{"formula": "gallium nitride covered by Ta₀.₇Sc₀.₃O₂.₂", "xc": "r2SCAN", "remark": "a learned potential made the glass", "dielectric layer mass density [g/cc]": 6.110, "optical permittivity of the dielectric": 3.789}
{"formula": "4H-SiC covered by Ta₀.₆Ho₀.₄O₂.₁", "xc": "r2SCAN", "remark": "a learned potential made the glass", "dielectric layer mass density [g/cc]": 7.651, "optical permittivity of the dielectric": 3.825}
{"formula": "silicon covered by Er₀.₆Si₀.₄O₁.₇", "xc": "r2SCAN", "remark": "a learned potential made the glass; this method failed its lab check", "dielectric layer mass density [g/cc]": 6.204, "optical permittivity of the dielectric": 3.076}
{"formula": "gallium nitride covered by barium titanate", "xc": "r2SCAN", "remark": "a learned potential made the glass", "dielectric layer mass density [g/cc]": 4.274, "optical permittivity of the dielectric": 3.422}
{"formula": "amorphous Y0.6Be0.4O1.3 on GaN", "xc": "r2SCAN", "remark": "a learned potential made the glass", "dielectric layer mass density [g/cc]": 4.478, "optical permittivity of the dielectric": 3.531}
{"formula": "amorphous Mg0.5Nd0.5O0.91N0.23 on GaSb", "xc": "r2SCAN", "remark": "a learned potential made the glass; this method failed its lab check", "dielectric layer mass density [g/cc]": 5.230, "optical permittivity of the dielectric": 4.282}
{"formula": "amorphous Hf0.8Ge0.2O2 on Si", "xc": "r2SCAN", "remark": "a learned potential made the glass; this method failed its lab check", "dielectric layer mass density [g/cc]": 7.899, "optical permittivity of the dielectric": 3.864}
{"formula": "4H-SiC covered by Ga₀.₉Ti₀.₁O₁.₅₅", "xc": "r2SCAN", "remark": "a learned potential made the glass", "dielectric layer mass density [g/cc]": 4.865, "optical permittivity of the dielectric": 3.555}